{"formula": "niobium trialuminide (NbAl3)", "sg": "#139", "case": "D022 structure, shear on the (110) plane in the [1-11] direction, remaining stresses relaxed to zero", "xc": "RPBE", "remark": "the same calculation in r2SCAN missed its lab check", "ideal shear strength (first peak of the true stress) [GPa]": 13.8}
{"formula": "GaF3(01-12) at its fivefold site", "case": "ligand transfer F* + HBr → Br* + HF, which hands Br to a top Ga atom (originally bonded to 5 F), surface unit cell of 2.01 nm²", "xc": "r2SCAN+rVV10", "remark": "the saddle covers only a later part of the step", "zero-point correction to the activation barrier (from the start of the path) [eV]": 0.04, "zero-point correction to the transition-state energy (relative to the separated reactants) [eV]": 0.11}
{"formula": "amorphous GaZnO_x (Ga/Zn = 1/5)", "case": "O atom (neighbours Ga at 1.88 Å (which has 4 O), Zn at 1.94 Å (4 O), Zn at 2.05 Å (4 O), Zn at 2.27 Å (4 O); 2.79 Å from the defect) at an O vacancy (charge +2; the missing O was bonded to 4 Zn; nearest metals Zn at 2.1 Å, Zn at 2.6 Å, Zn at 2.7 Å, Zn at 2.8 Å and Zn at 3.4 Å), spectral broadening 1 eV, measured ZnO peak used as the energy calibration standard", "xc": "LAK with a full core hole on r2SCAN geometries", "remark": "not checked against measurements; a learned potential made the glass", "peak cross-section of the O K-edge absorption (1st of 5 peaks) [Mb]": 0.92, "peak cross-section of the O K-edge absorption (2nd of 5 peaks) [Mb]": 0.85, "peak cross-section of the O K-edge absorption (3rd of 5 peaks) [Mb]": 0.77, "peak cross-section of the O K-edge absorption (4th of 5 peaks) [Mb]": 0.55, "peak cross-section of the O K-edge absorption (5th of 5 peaks) [Mb]": 0.38}
{"formula": "dinickel silicide (Ni2Si)", "sg": "#62", "case": "K atom occupying a Ni lattice site (K_{Ni}), lowest-energy inequivalent site, rich limits bounded by the elemental phases or spontaneous vacancy formation, competing compounds not considered", "xc": "PBEsol on r2SCAN geometries", "remark": "not checked against measurements", "solution energy (Ni-rich, K from bulk K) [eV]": 6.31, "solution energy (Si-rich, K from bulk K) [eV]": 5.38}
{"formula": "a-InGaZnO (In:Ga:Zn = 5:1:3)", "case": "O atom (bonded to 3 In; 3.54 Å from the defect) at interstitial H (charge -1; as a hydroxyl; nearest metals Zn at 2.6 Å, In at 2.6 Å, Ga at 2.6 Å, Zn at 2.6 Å and Ga at 2.7 Å)", "xc": "r2SCAN", "remark": "not checked against measurements; a learned potential made the glass; it may ionize in a larger cell; metals trap two of the electrons, and in HSE06 such forms are almost never as stable as charge +1; includes a lasting rearrangement of the glass; without the cell's charged background, about 0.2 eV higher per unit of positive charge; with the core hole its sign may differ", "initial-state O 1s binding-energy shift (relative to its element's mean in the defect-free film) [eV]": -0.56, "initial-state O 1s binding-energy shift (relative to the same atom without the defect) [eV]": -0.16}
{"formula": "HCOO adsorbed on the Mo(321) surface with 1.8 preadsorbed acetylacetonate ligands per nm²", "case": "1.67 nm² cell, acac: acetylacetonate", "xc": "rev-vdW-DF2", "remark": "the layer has a lower arrangement that the search missed", "net Bader charge on the adsorbate [e]": -1.37, "work function change on adsorption [eV]": 0.03, "highest harmonic wavenumber of the adsorbate [cm-1]": 2978}
{"formula": "aqueous conversion of [TiCl2(OH)2(H2O)2]⁻ (distorted octahedral, doublet) to [TiCl2(OH)2]⁻ (tetrahedral, doublet)", "case": "stoichiometry completed with H₂O(l)", "xc": "PBE0-D3(BJ)/SMD//B3LYP-D4 with no outer waters", "remark": "not checked against measurements", "standard Gibbs energy change at 25 °C [kJ/mol]": 0.5}
{"formula": "near-interface O vacancy in the nitrided SiO2/4H-SiC system on the polar (0001) and (000-1) faces", "case": "2.1 Å into the amorphous SiO2 from interface 1, the Si face, (0001), of 4H-SiC against nitrided SiO2, total charge 0, reaction: Si-Si + HF → Si-F + H-Si", "xc": "r2SCAN + harmonic transition-state theory", "remark": "one path at one site in one model; an end point may not be fully relaxed; only H's modes are counted; no tunnelling; not checked against measurements", "kinetic isotope effect on the forward rate, hydrogen over deuterium (at 125 °C)": 4.1, "kinetic isotope effect on the forward rate, hydrogen over deuterium (at 400 °C)": 2.5, "kinetic isotope effect on the reverse rate, hydrogen over deuterium (at 125 °C)": 2.7, "kinetic isotope effect on the reverse rate, hydrogen over deuterium (at 400 °C)": 1.9}
{"formula": "single Ca atom on free-standing graphene with a divacancy co-doped by N and O alternating over its 4 rim sites", "xc": "RPBE on r2SCAN+rVV10 geometries", "remark": "not checked against measurements; leaving the opening costs more", "barrier to pass through the sheet from where it lands [eV]": 1.32}
{"formula": "amorphous In-Ga-Zn oxide (In:Ga:Zn = 3:2:1)", "case": "Ga atom (bonded to 4 O; 2.60 Å from the defect) at interstitial H (charge -1; as a hydroxyl; nearest metals Ga at 2.6 Å, Ga at 2.6 Å, In at 2.6 Å, Ga at 2.6 Å and In at 2.7 Å)", "xc": "r2SCAN", "remark": "such values missed their lab check; a learned potential made the glass; it may ionize in a larger cell; metals trap two of the electrons, and in HSE06 such forms are almost never as stable as charge +1", "quadrupole coupling C_Q of ⁷¹Ga [MHz]": 16.6, "field-gradient asymmetry η": 0.32}
{"formula": "an O vacancy near the interface of amorphous HfO2 on amorphous SiO2 (model 2)", "case": "2.6 Å into the amorphous HfO2 from interface 1, total charge 0, reaction: the O vacancy + H2 → 2 H on its cations", "xc": "HSE06", "remark": "one path at one site in one model; the products have a lower arrangement; not checked against measurements", "energy of the final state relative to the neutral site alone and H2 in the gas [eV]": -1.16}
{"formula": "HF-modified H-Si(111) (originally one H on each top Si, 2.6 HF/nm² added)", "case": "recoil ejection of Si2HF3 from the surface, surface-normal impulse toward the vacuum on all of Si2HF3, linked to the slab by 2 Si–Si bonds, its Si located 2.96 Å below the uppermost atom, 1.15 nm² cell at 0 K", "xc": "r2SCAN molecular dynamics", "remark": "this method missed its lab check on differences between elements' cohesive energies; a weaker kick already tears the group apart; the threshold for a recoil of one of its atoms alone could be quite different", "threshold recoil energy [eV]": 15.5, "ratio of the threshold recoil energy to the frozen-atom removal energy": 3.08}
{"formula": "exchange reaction In(CH3)3(g) + SiCl(CH3)3(g) → In(CH3)2Cl(g) + Si(CH3)4(g)", "xc": "r2SCAN-D4//ωB97X-D3(BJ)", "remark": "not checked against measurements", "reaction enthalpy at 298 K [kJ/mol]": -54.0}
{"formula": "nitrogen vacancy with an added hydrogen atom near the interface of Si3N4 deposited on the polar faces of GaN", "case": "6.0 Å deep in GaN, interface 2, N-face (000-1) GaN/Si3N4", "xc": "r2SCAN", "remark": "one site in one model; the passivant doesn't stay bonded at the defect; the same calculation in HSE06 missed its lab check", "transition level above valence band of GaN (+2/0) [eV]": 1.60}
{"formula": "c-indium(III) oxide", "case": "vacancy–N complex (V_{O}–N_{O}), total magnetization (μB): 0 for q = +3, 1 for q = +2, metastable minimum for q = +2", "xc": "DD-r2SCAN", "remark": "one charge is never the lowest (negative U); the pair isn't bound at some charges", "transition level above valence band (+3/+2) [eV]": 2.91, "transition level below conduction band (+3/+2) [eV]": 0.61}
{"formula": "rearranged bare monoclinic ZrO2(001) after replacement of 5.6 O/nm² with 2 Br each", "case": "surface unit cell of 1.07 nm²", "xc": "r2SCAN+rVV10", "remark": "a rebuilt layer, which a real surface needn't reach; from a provisional projection", "mean ICOHP of the intact back bonds to O before the modification (lifted surface Zr bonded to 6 Br of the added atoms) [eV]": -5.85, "mean ICOHP of the intact back bonds to O after the modification (lifted surface Zr bonded to 6 Br of the added atoms) [eV]": -4.94}
{"formula": "zirconium mononitride (ZrN)", "sg": "#225", "case": "sheared along [100] on (001), cell otherwise free to relax", "xc": "RPBE", "remark": "the same calculation in r2SCAN missed its lab check", "ideal shear strength (first peak of the true stress) [GPa]": 28.5}
{"formula": "Mn-for-Ni substitution at the Σ5 (210)[001] symmetric tilt grain boundary in NiAl of CsCl type", "case": "1 solute atom per 0.73 nm²", "xc": "RPBE", "remark": "not checked against measurements", "segregation energy from a substitutional site in bulk NiAl (negative if bound) (most stable site) [eV]": -0.32}
{"formula": "clean Ru(0001)", "case": "band of the C-C stretch of CH bonded to two C and two Ru (mixed with the bend of CH bonded to two C and Ru; the higher in wavenumber of 2 such; one mode per cell) at the reacting site after the step RuCp2 → C10H9Ru* + H* (RuCp2 dissociates at a C-H bond of a ring), 1.0 nm² supercell", "xc": "rev-vdW-DF2", "remark": "not checked against measurements; the product may have lower forms", "infrared intensity (per cell, field normal to the surface) [km/mol]": 0.0}
{"formula": "N3Nb4", "sg": "#139", "case": "Hf atom occupying a Nb lattice site (Hf_{Nb}), lowest-energy inequivalent site, rich limits bounded by the elemental phases or spontaneous vacancy formation, competing compounds not considered", "xc": "r2SCAN", "remark": "not checked against measurements", "solution energy (Nb-rich, Hf from bulk Hf) [eV]": -1.24, "solution energy (N-rich, Hf from bulk Hf) [eV]": -2.87}
{"formula": "amorphous indium gallium oxide (In:Ga = 2:1 in atomic ratio) with interstitial hydrogen", "case": "model 4 (180 atoms/cell)", "xc": "HSE06 + transition-state theory with r2SCAN prefactors", "remark": "a learned potential made the glass; the activation energy is too high, to judge by measurements", "log10 of the defect's diffusivity in cm²/s (charge +1, at 100 °C)": -17.3, "log10 of the defect's diffusivity in cm²/s (charge +1, at 200 °C)": -14.2, "log10 of the defect's diffusivity in cm²/s (charge +1, at 300 °C)": -12.1}
{"formula": "reaction Ru(chd)(CO)3* → Ru(chd)(CO)2* + CO* on Al-terminated RuAl(100) precovered with 1.9 CH3CH(CH2)CH3 per nm²", "case": "1.61 nm² cell, chd: 1,3-cyclohexadiene", "xc": "harmonic transition-state theory on r2SCAN+rVV10//rev-vdW-DF2", "remark": "the same calculation in rev-vdW-DF2 missed its lab check on clean surfaces' barriers; DFT didn't follow the whole path; may be too fast, as any rise to the separated fragments isn't counted", "log10 of the forward rate constant in s⁻¹ (200 °C)": 8.9, "log10 of the forward rate constant in s⁻¹ (300 °C)": 9.5, "log10 of the forward rate constant in s⁻¹ (400 °C)": 9.9}
{"formula": "HI adsorbate on a tetragonal MoSi2(112) slab with Si termination and a pre-existing I adlayer of 5.6 atoms nm⁻²", "case": "1.24 nm² surface supercell", "xc": "r2SCAN+rVV10//rev-vdW-DF2", "remark": "the same calculation in rev-vdW-DF2 missed its lab check on clean surfaces; the surface itself rearranges; the search may have missed a lower arrangement of the layer", "adsorption energy (negative if bound) [eV]": -0.26}
{"formula": "Co(CH2CHCH2)(CO)3* → Co(CH2CHCH2)(CO)2* + CO* over CoSi(100) terminated by Co and Si, I precoverage 5.1 nm⁻²", "case": "1.56 nm² surface supercell", "xc": "rev-vdW-DF2", "Co-C distance in the transition state (breaking bond) [Å]": 3.29, "magnitude of the transition state's imaginary frequency (rigid slab) [cm-1]": 27, "net Bader charge on the adsorbate in the transition state [e]": -0.13, "zero-point correction to the forward barrier [eV]": 0.00}
{"formula": "amorphous Ga2O3", "case": "Ga atom (bonded to 4 O; to 5 O without the defect; 2.38 Å from the defect) at an O vacancy (charge +2; the missing O was bonded to 3 Ga; nearest metals Ga at 1.9 Å, Ga at 2.4 Å, Ga at 2.7 Å, Ga at 3.0 Å and Ga at 3.2 Å)", "xc": "LAK on r2SCAN geometries", "remark": "such values missed their lab check; a learned potential made the glass", "quadrupole coupling C_Q of ⁷¹Ga [MHz]": -13.8}
{"formula": "rock salt magnesia", "case": "vacancy–N complex (V_{O}–N_{O}), charge 0, spin 1/2, about C2v symmetry, nucleus: O with 6 Mg at 2.06 to 2.14 Å, 3.68 Å from the atom with the most spin, mean of 4 alike", "xc": "HSE06", "net p spin on the atom (in its PAW sphere) [electrons]": 0.009}
{"formula": "amorphous In-Ga-Zn oxide (In:Ga:Zn = 1:1:4)", "case": "O atom (bonded to 1 In and 2 Zn at 1.92 to 2.05 Å), defect-free, quenched sample 6", "xc": "r2SCAN with semicore states", "remark": "such values missed their lab check; a learned potential made the glass; the sign means little, as η is near 1", "quadrupole coupling C_Q of ¹⁷O [MHz]": -4.73}
{"formula": "gaseous BMe2(Me-amd)", "case": "name: (N,N'-dimethylacetamidinato)dimethylborane", "xc": "r2SCAN-D4//ωB97X-D3(BJ)", "remark": "not checked against measurements; the ion is at best metastable", "anion vertical detachment energy [eV]": 0.54}
{"formula": "interstitially incorporated Y in amorphous W64B20N16", "case": "inserted into the largest voids, then relaxed, average over sites", "xc": "r2SCAN", "remark": "a learned potential made the glass", "Bader charge of Y (at rest) [e]": 1.76, "Bader volume of Y (at rest) [Å³]": 12.8, "magnetic moment of Y (at rest) [μB]": 0, "distance from Y to its nearest atom (at rest) [Å]": 2.23}
{"formula": "Ag(111) surface carrying 3.5 adsorbed fluorine atoms per nm², with no termination before adsorption", "case": "surface unit cell of 0.86 nm²", "xc": "RPBE//r2SCAN+rVV10", "remark": "r2SCAN+rVV10 missed its lab check on level shifts", "work function [eV]": 5.32, "change in work function from the unmodified surface [eV]": 1.06}
{"formula": "Ti2AlN", "sg": "P63/mmc", "case": "Hf on Ti's site", "xc": "r2SCAN", "remark": "not checked against measurements", "solution energy (against bulk Hf and bulk Ti) [eV]": 0.49}
{"formula": "InAlP2 (P-4m2) with 6.25% Te substitution for P (1.4×10²¹ cm⁻³)", "case": "ordered alloy, periodic dopants in charge state q = 0, undoped lattice parameters from r2SCAN, w/o SOC", "xc": "HSE06 on r2SCAN geometries", "remark": "this method missed its lab check; the sampled k-points may miss some valleys", "optical effective mass (undoped host with as many electrons in jellium) [m_e]": 0.430, "unscreened plasma energy (undoped host with as many electrons in jellium) [eV]": 2.09}